Computed values

Compound & Space group & Theory & Permittivity at 633 nm (ε1) & Permittivity at 633 nm (ε2) \\
\hline
CoRh3 & Imm2 & r2SCAN meta-GGA & -20 & 39 \\
La1 Pd1 Rh1 Sn2 & P4/nmm & r2SCAN meta-GGA & -3.9 & 17 \\
Ca1 Cu5 In2 & Immm & r2SCAN meta-GGA & -17 & 10 \\
Ca2 Ga1 Ni4 Si3 & P-4m2 & r2SCAN meta-GGA & -5.2 & 11 \\
Cu1 Fe1 Rh1 & P4/nmm & r2SCAN meta-GGA & -9.6 & 29 \\
Ca1 Mg1 Pd1 & P-62m & r2SCAN meta-GGA & -13 & 7.9 \\
La2AsSe & I41/amd & r2SCAN+rVV10 & 6.2 & 1.7 \\
In3 Sn1 & I4/mmm & r2SCAN meta-GGA & -42 & 21 \\
Mg4In5Ga & P4/mmm & r2SCAN meta-GGA & -40 & 22 \\
Au1 Fe1 Ni1 & Imm2 & r2SCAN meta-GGA & -9.8 & 26 \\
As1 Co1 Pd5 & P4/mmm & r2SCAN meta-GGA & -3.4 & 25 \\
Nb12Sn3Sb & Pmmm & r2SCAN meta-GGA & 1.5 & 27 \\
Cu1 Ni1 Pd6 & P4/mmm & r2SCAN meta-GGA & -16 & 19 \\
B2 Ir2 La1 Rh1 & Cmmm & r2SCAN meta-GGA & 0.90 & 23 \\
Hf1 In1 S2 & R-3m & r2SCAN meta-GGA & 0.62 & 2.2 \\
As4 Au3 La2 Pd1 & P-4m2 & r2SCAN meta-GGA & 1.4 & 19 \\
N2 Pt1 Zr4 & Cmcm & r2SCAN meta-GGA & 0.79 & 16 \\
La3 Pd4 Zn2 & C2/m & r2SCAN meta-GGA & -3.7 & 12 \\
Co3 Sc2 V1 & P6_3/mmc & r2SCAN meta-GGA & 2.7 & 30 \\
Ge2 Ir1 Sc2 & P4/mbm & r2SCAN meta-GGA & 12 & 13 \\
Cu1 Ti4 Zr1 & P4/mmm & r2SCAN meta-GGA & -5.9 & 23 \\
Ca4 P1 Si1 & I4_1/amd & r2SCAN meta-GGA & 7.6 & 3.9 \\
Cu1 Ga2 Pd4 Y1 & R-3m & r2SCAN meta-GGA & -7.3 & 11 \\
La2 Ni2 Zn15 & R-3m & r2SCAN meta-GGA & -6.9 & 25 \\